Calculated properties

crystal, space group, functional, E_form [eV/atom]
orthorhombic Ga₄Sc₃Ti, Pmma, DFT (r2SCAN), -0.6
HgInGaCl4, C2/m, r2SCAN+rVV10, -1.0